{"formula": "Pd5Te", "sg": "C2/m, No. 12", "case": "(110)-oriented surface", "xc": "r2SCAN", "vacuum work function [eV]": 4.85}
{"formula": "Cu5Au6", "sg": "Immm", "case": "(031) surface", "xc": "LDA", "vacuum work function [eV]": 5.19}
{"formula": "CeNi2Sn2", "sg": "P4/nmm", "case": "(103) surface", "xc": "r2SCAN", "vacuum work function [eV]": 4.00}
{"formula": "Hf3SnC", "sg": "Cmcm", "case": "(130) surface", "xc": "r2SCAN", "vacuum work function [eV]": 4.03}
{"formula": "tetragonal Mo5Si3", "sg": "I4/mcm, No. 140", "case": "(301)-oriented surface", "xc": "PBEsol", "vacuum work function [eV]": 4.49}
{"formula": "Cu3Au2", "sg": "P4/m, No. 83", "case": "(121)-oriented surface", "xc": "r2SCAN", "vacuum work function [eV]": 4.94}
{"formula": "TaMn3Pt12", "sg": "P4/mmm", "case": "(114) surface", "xc": "r2SCAN", "vacuum work function [eV]": 5.19}
{"formula": "Th2Hg", "sg": "I4/mcm, No. 140", "case": "(211)-oriented surface", "xc": "r2SCAN", "vacuum work function [eV]": 3.56}